WC predicts that Au9InSn2 in P-6m2 has an average DOS within approximately ±0.4 eV of the Fermi level of 0.322 states/eV per atom.
DFT (PBEsol) gives MnCu5Al in P4/mmm (remark: not the ground state) an average DOS within approximately ±0.4 eV of the Fermi level of 0.512 states/eV per atom, a modulus of rigidity (Hill average) of 32.92 GPa, a VRH-averaged elastic modulus E of 90.74 GPa, a maximum zone-centre phonon frequency ω_max of the modelled cell of 328.7 cm-1, a largest local spin magnetic moment μ_spin of 3.589 μB and a ν_VRH of 0.378.
DFT (r2SCAN) predicts that MgCuSn2Sb4 in I-4 has an average DOS within approximately ±0.4 eV of the Fermi level of 0.335 states/eV per atom.
mBEEF predicts that Sc4Ni6SiGe in P-3m1 has an average DOS within approximately ±0.4 eV of the Fermi level of 0.548 states/eV per atom.
DFT (r2SCAN) predicts that MgMnSe2 in P4/mmm (at 5 GPa) (remark: not the ground state) has an average DOS within approximately ±0.4 eV of the Fermi level of 0.059 states/eV per atom, a spin polarisation in the vicinity of the Fermi level of 12.75 %, a largest local spin magnetic moment μ_spin of 4.570 μB and an orbital moment of the most magnetic element of 0.005 μB.
r2SCAN+rVV10 predicts that IrCo6Pt5 in Cmmm has an average DOS within approximately ±0.4 eV of the Fermi level of 0.838 states/eV per atom, a spin polarisation in the vicinity of the Fermi level of -57.48 % and a largest local spin magnetic moment μ_spin of 2.194 μB.
DFT (PBEsol) predicts that Ti2NbCo8Al in Fmmm (+2% biaxial strain parallel to (001), zero out-of-plane strain) has an average DOS within approximately ±0.4 eV of the Fermi level of 1.125 states/eV per atom, an E_strained − E_unstrained of 14.08 meV per atom and an average in-plane stress (tensile positive) of 9.207 GPa.
WC gives ScAuSn in Pnma an average DOS within approximately ±0.4 eV of the Fermi level of 0.590 states/eV per atom.
MVS predicts that SrCaMgAl7 in P-4m2 (at 8 GPa) has an average DOS within approximately ±0.4 eV of the Fermi level of 0.189 states/eV per atom.
WC gives Sn5Hg2Se3Te4 in Imm2 an average DOS within approximately ±0.4 eV of the Fermi level of 0.338 states/eV per atom.
WC predicts that La4Ni8AgAuSb6 in I-42m has an average DOS within approximately ±0.4 eV of the Fermi level of 0.603 states/eV per atom.
hybrid DFT (HSE06) gives VCo3 in P63/mmc (biaxially strained by -3% in the (0001) plane) (remark: doubtful: the average over energy may be far from the value at the Fermi level itself, and can even change the other way) an average DOS within approximately ±0.4 eV of the Fermi level of 0.337 states/eV per atom.